With r2SCAN ΔSCF on r2SCAN+rVV10 geometries, we obtain for a C atom (bonded to H, C and N; one of 2 alike) of intact adsorbed pyridine on clean Si(111) 2×2, adatom/rest-atom reconstructed (surface concentration Γ = 0.65 nm⁻²) (remark: the real surface's full reconstruction is left out; less sure, as electrons probably drifted into a level that the hole pulls down) a BE(C 1s) relative to E_vac of the surface prior to adsorption (single-line experimental calibration) of 289.64 eV.
With r2SCAN on HSE06 geometries, we obtain for a Ti atom occupying a Hf lattice site in HfSiO₄ (space group I4₁/amd, tetragonal) (charge +1, spin 1/2, about C1 symmetry, nucleus: Hf with 8 O at 2.06 to 2.32 Å, 2.13 Å from the atom with the most spin) (remark: the isotropic part lacks core polarization) a ¹⁷⁷Hf Fermi contact hyperfine interaction of -16.1 MHz and a dipolar ¹⁷⁷Hf hyperfine coupling constant T (A∥ = a_iso + 2T) of -0.58 MHz.
Calculations on randomly distributed B interstitials in Co (space group P6₃/mmc, hexagonal) (12.0 per 100 host sites, ferromagnetic initial configuration, static lattice, directionally averaged) with LDA + Kubo-Greenwood on PBEsol geometries (remark: not checked against measurements; functionals differ widely on it; from only two cells; many defects may have changed form on relaxing; a cell changed shape, which a film might not allow) yield a spin-up residual resistivity (spin parallel to the initial moments) of 59 uOhm cm and a ρ_0↓ (↓ = spin antiparallel to the starting moments) of 180 uOhm cm.
With LDA on rescaled PBEsol geometries, we obtain for the step along [-111] on the (211) surface of W (space group Im-3m) (unreconstructed, one layer high) (remark: not checked against measurements; not converged with the slab's thickness or the k-mesh; not resolved from the numerical error) an inverse-square step repulsion constant A (A/w² contribution to the step energy per length at separation w) of -463 meV Å.
Calculations on GeH₄ on hydroxylated β-Ga₂O₃(010) with 5.8 nm⁻² terminal and 5.8 nm⁻² bridging OH (molecularly adsorbed at 0.73 per nm²) with RPBE-D3//r2SCAN+rVV10 (remark: not checked against measurements) yield an E_ad (negative values indicate attraction to the surface) of -0.28 eV.
With r2SCAN+rVV10 on rescaled r2SCAN geometries, we obtain for a Br interstitial defect in RhAl (space group Pm-3m, cubic) (p(HBr) = p(H₂) = 1 bar, assuming no compound formation) (remark: not checked against measurements; the small cell strains the interstitial, raising its energy) a log₁₀ solubility of Br (Br/host atomic ratio) at 100 °C of -139.8, a log₁₀ solubility of Br (Br/host atomic ratio) at 400 °C of -79.6 and a log₁₀ solubility of Br (Br/host atomic ratio) at 800 °C of -51.6.
Calculations on gaseous IrH(chd) (name: (1,3-cyclohexadiene)hydridoiridium) with binary-encounter-Bethe (BEB) theory on G0W0 levels//ωB97X-D3(BJ) (remark: not checked against measurements) yield an electron-impact ionisation rate coefficient for Maxwellian electrons at kT = 2 eV of 1.4e-15 m³/s, an electron-impact ionisation rate coefficient for Maxwellian electrons at kT = 3 eV of 8.5e-15 m³/s, an electron-impact ionisation rate coefficient for Maxwellian electrons at kT = 5 eV of 4.4e-14 m³/s and an electron-impact ionisation rate coefficient for Maxwellian electrons at kT = 10 eV of 1.9e-13 m³/s.
Calculations on a Tc atom occupying a Ga lattice site in wurtzite GaN (space group P6₃mc, hexagonal) (charge +2, spin 1, about C3v symmetry, nucleus: Ga with 4 N at 1.94 to 1.96 Å, 5.53 Å from the atom with the most spin, mean of 3 alike) with DD-PBE0 on HSE06 geometries yield a nuclear quadrupole coupling constant (NQCC) of gallium-69 of 5.86 MHz and a local spin population from Voronoi analysis of 0.000 electrons.
Calculations on a ferroelectric o-phase (Pca21) ZrO₂ (001) layer between two grounded W-terminated WN (0001) contacts (thickness 8 cation planes, NiAs-structured WN strained in plane to the ferroelectric, atomically sharp interfaces, monodomain, polarization with respect to the cubic fluorite phase) with RPBE on r2SCAN+rVV10 geometries (remark: the same calculation in r2SCAN+rVV10 missed its lab check; the electrode is strained by up to 6.8%; includes any change in the interface's bonding) yield a ΔΦ_B for electrons (P away from electrode − P toward electrode) of -0.22 eV.
With HSE06 ΔSCF on r2SCAN+rVV10 geometries, we obtain for a Cl atom (in Cl3Si; bonded to Si, and to Si of the surface) of reacted SiCl4 (split into Cl3Si (on C and Si) and Cl (on Si)) on bare 4H-SiC(11-20) (coverage 0.93 per nm²) (remark: its lab check passed, but had no case like this; other products may be lower) a BE(Cl 2p3/2) relative to E_vac of the surface prior to adsorption (single-line experimental calibration) of 206.08 eV.
With r2SCAN molecular dynamics, we obtain for a recoiling Al atom in AlF3 (α-AlF3 structure, bonded to 6 F, 176-atom cell at 0 K, kicked along [1 -0.81 -0.19 0.09], 38° from pointing at a bonded neighbour, on a line that passes 1.0 Å from the F atom 3.4 Å ahead) a max. PKA displacement (E_PKA = 35.7 eV) of 3.77 Å, a max. PKA displacement (E_PKA = 39.1 eV) of 3.78 Å and a max. PKA displacement (E_PKA = 42.8 eV) of 3.65 Å.
With r2SCAN+rVV10, we obtain for the etch reaction MgF2(s) + PEt3(g) → MgF2(PEt3)(g) of crystalline MgF₂ (space group P42/mnm) an overall reaction energy, normalized per atom removed of 3.13 eV.
With DFT-r2SCAN, we obtain for Na diffusion by exchange with a vacancy in ZrSi₂ (space group Cmcm, orthorhombic) (substitutional on the Si site, bound to V_Si, lattice parameters c < a < b, chemical-potential bounds set by elemental phases or spontaneous vacancies, no competing compounds) (remark: this method missed its lab check; diffusion in real samples may be far faster) an E_a for diffusion, equilibrium c_v, Zr-rich of 1.29 eV and an E_a for diffusion, equilibrium c_v, Si-rich of 2.08 eV.
Calculations on a freestanding 1.12 nm (111) film of OsAl (space group Pm-3m, cubic) (13-atomic-layer slab, Al termination on both surfaces, 300 K, current ∥ [1-21]) with RPBE on rescaled r2SCAN geometries (remark: not checked against measurements) yield a ballistic electrical conductance per unit width with a rigid -0.2 eV shift of the Fermi level of 11.8 G₀/nm, a ballistic electrical conductance per unit width with a rigid -0.1 eV shift of the Fermi level of 12.1 G₀/nm, a ballistic electrical conductance per unit width with a rigid +0.1 eV shift of the Fermi level of 9.83 G₀/nm and a ballistic electrical conductance per unit width with a rigid +0.2 eV shift of the Fermi level of 9.79 G₀/nm.
With LAK on r2SCAN geometries, we obtain for an O atom (bonded to 1 Ga and 3 Zn; 2.95 Å from the defect) at an O vacancy (charge 0; the missing O was bonded to 2 Ga and 1 Zn; nearest metals Zn at 1.5 Å, Ga at 1.9 Å, Ga at 2.4 Å, Zn at 3.2 Å and Zn at 3.4 Å) in a-Ga-Zn-O (cation ratio Ga:Zn = 1:2) (remark: such values missed their lab check; a learned potential made the glass) a ¹⁷O QCC (C_Q) of -2.50 MHz.
With r2SCAN on r2SCAN+rVV10 geometries, we obtain for an N atom (bonded to 2 C and Si, and to Zr of the surface; one of 2 alike) of intact adsorbed SiH(NMe2)3 on monoclinic ZrO₂(-111) hydroxylated to 4.5 bridged OH groups/nm² (surface concentration Γ = 0.75 nm⁻²) (remark: a bond of the surface opens) a N Bader charge (ground state) of -1.50 e, an atoms-in-molecules (AIM) charge on N with the core vacancy present and its charge counted of -1.32 e, an adsorbate's uptake of Bader electrons in response to core ionisation (overstates the charge transfer) of 0.15 and a highest minus lowest initial-state N 1s core-level shift (CLS) among like atoms of 0.11 eV.